First-principles data

## monoclinic ScHfTi₂O₄ in P2/m, at the lattice parameters of ScHfTi₂N₄
WC results
density of states within about 0.2 eV of the Fermi level: 0.505 states/eV per atom

## trigonal SiC in P3m1, uniaxial [11-20] strain of -1.5%
GLLB-SC results
calculated smallest direct gap: 3.987 eV
measured: unstrained SiC (3C, F-43m): smallest direct gap 6.0 eV (298 K)

## tetragonal BeCdSnSiP₄ in I-4
r2SCAN+D3(BJ) results
static dielectric constant: 12.0

## orthorhombic HgZnSe₂ in Pmc2₁
DFT (PBEsol) results
lowest optical phonon at the zone centre (negative if imaginary): 22.89 cm⁻¹

## tetragonal Be₂SnGeAs₄ in I-4, biaxially strained by +1% in the (001) plane
r2SCAN meta-GGA results
remark: without LO-TO splitting
highest zone-center phonon: 530 cm⁻¹

## KBrCl2 in P63/mmc, on the lattice of RbBrCl2
PBEsol+D4 results
calculated band gap: 2.44 eV

## monoclinic Y₂Cu₂Te₃S in Cm
r2SCAN meta-GGA results
remark: doubtful
electron effective mass: 0.52 electron masses

## hexagonal Sc₃Sn in P6₃/mmc
HSE06 hybrid DFT results
density of states within about 0.2 eV of the Fermi level: 1.168 states/eV per atom

## cubic LiBeP in F-43m
TASK results
electron effective mass: 0.29 electron masses

## CsAcF4 in P4/mmm, +1% uniaxial strain along [001]
r2SCAN meta-GGA results
mean transverse strain: -0.212 %

## rhombohedral MgYScHfO₆ in R3
DFT (PBEsol) results
electron effective mass: 1.02 electron masses

## zinc-blende AlAs in F-43m
r2SCAN meta-GGA results
static dielectric constant: 10.2
measured: static permittivity 10.06 (zincblende)